DFT results

DFT (PBEsol) gives the N(C) defect (next to 3 Hf and 3 Nb) in TiHfNbC3 (P3m1) (with 16.7% nitrogen) a unit-cell edge length a of 3.145 Å, a c of 7.669 Å, an average of the 6 shortest interatomic distances from the doping site of 2.257 Å and a ΔV_atom/V_atom of -0.813 %.
PBE0@PBE gives the (0 1 0) facet of α-PbF2 (7.7 Å thick layer) an ionization energy of 8.03 eV.
DFT (LDA) gives the (100) surface of MoGeSi (Pmn21) (10.1 Å film) a WF of 4.83 eV.
DFT (PBEsol) gives a nanosheet of Bi3SbSe3Te3 (remark: doubtful) a CBM depth below vacuum of 4.89 eV.